With transition-state theory on optB88-vdW//r2SCAN+rVV10, we obtain for SnCl4 adsorbed on amorphous SiO2 with 4.1×10¹⁴ OH/cm² (slab cell with a surface area of 1.45 nm²) (remark: not checked against measurements; one patch of a glass that a learned potential made; the slab has a lower form) an Arrhenius activation energy of molecular desorption at 250 °C of 0.76 eV, a decadic logarithm of the molecular desorption rate constant in s⁻¹ at 150 °C of 7.2, a decadic logarithm of the molecular desorption rate constant in s⁻¹ at 250 °C of 8.9, a decadic logarithm of the molecular desorption rate constant in s⁻¹ at 350 °C of 10.1 and a decadic logarithm of the molecular desorption rate constant in s⁻¹ at 450 °C of 10.9.

Calculations on tetrakis(dimethylamido)molybdenum adsorbed on β-Si3N4(0001) with surface group densities of 6.0 nm⁻² (OH) and 6.0 nm⁻² (NH) (slab cell with a surface area of 1.50 nm²) with transition-state theory on r2SCAN+rVV10 (remark: not checked against measurements; the slab has a lower form) yield an Arrhenius activation energy of molecular desorption at 250 °C of 0.83 eV, a log10 of the attempt frequency for molecular desorption in s⁻¹ at 250 °C of 17.8, a decadic logarithm of the molecular desorption rate constant in s⁻¹ at 150 °C of 8.0, a decadic logarithm of the molecular desorption rate constant in s⁻¹ at 250 °C of 9.9, a decadic logarithm of the molecular desorption rate constant in s⁻¹ at 350 °C of 11.1 and a decadic logarithm of the molecular desorption rate constant in s⁻¹ at 450 °C of 12.0.